When P21/c ZrO2 with 12.5% of the cations replaced by Tb, charge-balanced by O vacancies at 3.12% site concentration (fully relaxed, single Zr28Tb4O62 SQS) is calculated with r2SCAN+rVV10, the effective coordination number of Tb is 6.7, the mean bond length around Tb is 2.301 Å, the effective coordination number of Zr is 6.5, the mean bond length around Zr is 2.136 Å, the effective coordination number of O is 3.4 and the mean bond length around O is 2.150 Å.